Calculations on Na2Sc2TcO6 in C2/m with DFT-r2SCAN yield an antiferromagnetic ordering temperature of 5.3 K, a mean-field ordering temperature of 7.1 K, a Curie-Weiss temperature θCW of 2.8 K, a bandwidth of spin-wave excitations of 1.8 meV, a maximum magnon velocity v_max of 0.45 km/s and a lowest magnon propagation speed of 0.28 km/s.
Calculations on RbRe3Br10 in C2/m, No. 12 with r²SCAN+rVV10 yield an average Bader volume of Rb of 27.5 Å3, an average Bader volume of Re of 14.6 Å3 and an average Bader volume of Br of 33.4 Å3.
With r²SCAN+rVV10, we obtain for K2Na3TlBr6 in C2/m a calculated band gap of 3.84 eV.
With DFT-r2SCAN, we obtain for TiNbGe in P-62m, No. 189 a Vzz(Ti) of -1.39 ×10²¹ V/m², an electric field gradient asymmetry η at the titanium nucleus of 0.13, a magnitude of CQ(Ti) of 8.32 MHz, a highest pure quadrupole resonance frequency of titanium of 1.78 MHz, a Vzz(Nb) of -3.84 ×10²¹ V/m² and an electric field gradient asymmetry η at the niobium nucleus of 0.93.
With DFT-r2SCAN, we obtain for NbRh6Sn in P4/mmm a Sn 5p orbital occupancy per atom of 2.5 and an occupied Sn 5p band centre relative to EF of -4.38 eV.
Calculations on Sc8GeP3Se4 in R-3m, No. 166 with DFT-r2SCAN yield a modulus of rigidity (G) of 62.2 GPa, a Young's modulus of 152 GPa, a Poisson ratio of 0.22, a ρ of 4.39 g cm⁻³, a bulk modulus of elasticity of 90.7 GPa and an elastic anisotropy (universal index) of 0.34.
With DFT-r2SCAN, we obtain for YPd6Zn5 in Cmmm a shortest Pd–Zn distance of 2.61 Å and a shortest Y–Pd distance of 2.81 Å.
Calculations on Ag2HgSnF8 in P2/m, No. 10 with r²SCAN shifted to the HSE06 gap yield a calculated energy difference ΔE (absorption onset minus band gap) of 0.40 eV, a direct absorption onset at α = 10 μm⁻¹ of 4.87 eV, an absorption coefficient at 589 nm from direct transitions of 0.00 per μm and a photovoltaic efficiency limit of a 0.5 μm film from direct optical transitions of 4.4 %.
With DFT-r2SCAN, we obtain for CeRu4P12 in Im-3, No. 204 a P 3p orbital occupancy per atom of 3.3 and a centroid of the occupied P 3p PDOS (E_VBM = 0) of -3.90 eV.
Calculations on RbLuHgS3 in Cmcm, No. 63 with r²SCAN+rVV10 yield a c-axis electron effective mass of 0.29 mₑ, a me* along a of 0.35 mₑ and a conduction-band effective mass along b of 0.63 mₑ.
Calculations on TmB2C2 in P4/mbm, No. 127 with DFT-r2SCAN yield a bulk modulus of 194 GPa.
Calculations on Sc4CSe in C2/c, No. 15 with DFT-r2SCAN yield a saturation magnetic polarisation Js of 0.026 T and a spin polarization P at the Fermi energy of 3 %.